Task: estimate the ωB97M-V//ωB97X-D3(BJ) result for the gas-phase dissociation SeH(hmds)⁺ → SeH⁺ + hmds (hmds: bis(trimethylsilyl)amido) (remark: not checked against measurements).
Answer: reaction energy for dissociation at 0 K 4.94 eV

Q: What does ωB97M-V//ωB97X-D3(BJ) give for the gas-phase dissociation Cu(OH)(iPr-amd)⁺ → Cu(OH)⁺ + iPr-amd (iPr-amd: N,N'-diisopropylacetamidinato) (remark: not checked against measurements)?
A: The reaction energy for dissociation at 0 K is 4.68 eV.